Computed values

* diamond-cubic germanium (Fd$\bar{3}$m), substitutional niobium atom (Nb$_{\mathrm{Ge}}$), q = +1, Nb displaced from the lattice site on relaxation, similar to a vacancy–interstitial complex: DFT-r2SCAN (remark: rough, as its electronic state depends on the k-points) on-site force constant of Nb (softest direction) 11.0 eV/Å², on-site force constant of Nb (intermediate direction) 13.5 eV/Å², on-site force constant of Nb (stiffest direction) 15.3 eV/Å²